First-principles data

Crystal & Space group & Functional & Atomic volume [Å³ per atom] \\
\hline
Bi$_{4}$Se$_{5}$ & P4/mmm & r2SCAN+rVV10 & 28.8 \\
Hf6N5 & P63/mcm & r2SCAN meta-GGA & 12.8 \\
GaBa$_{2}$Se$_{3}$ & Immm & r2SCAN meta-GGA & 32.2 \\
Ti$_{2}$SiO$_{6}$ & P1 & r2SCAN meta-GGA & 12.4 \\